Calculated properties

According to LAK on r2SCAN geometries, InGaZnO₄ in the R3m structure with 25% Ce occupancy of the Ga positions (dopant density 3.1×10²¹ cm⁻³) (non-SOC calculation, crystal with distinct Ga and Zn layers, ordered array of charge-neutral dopants, undoped lattice constants from r2SCAN) (remark: not checked against measurements; dopant states pin the Fermi level, so the carrier count is an estimate) has a mean energy of the lowest minority-spin Ce f level in the conduction band (above the valence band edge) of 4.29 eV, a bottom of the lowest minority-spin Ce f level in the conduction band (above the valence band edge) of 4.05 eV, a top of the lowest minority-spin Ce f level in the conduction band (above the valence band edge) of 4.42 eV, a filling of the lowest minority-spin Ce f level in the conduction band of 0.0 % and a share on Ce of the lowest minority-spin Ce f level in the conduction band of 62 %.